First-principles data

| formula | symmetry | theory | mean atomic volume [Å^3/atom] |
|---|---|---|---|
| Zn3HgS3Te | Amm2 | DFT-HSE06 | 23.5 |
| CsTl4I5 | Immm | PET-OMat-S (machine-learned potential) | 48.2 |
| MgCd2Zn3O6 | P31m | DFT-r2SCAN | 13.2 |
| TiTa2Nb3Ge3 | R3 | PET-OMat-S (machine-learned potential) | 18.3 |
| Ga2SiSe | I-42d | PET-OMat-S (machine-learned potential) | 24.0 |
| Ge6TeSe3S2 | P1 | DFT-PBEsol | 21.9 |
| Cs2AgAuBr6 | I4/mmm | DFT-PBEsol | 32.6 |
| La3Bi2S | P-3m1 | DFT-r2SCAN | 32.9 |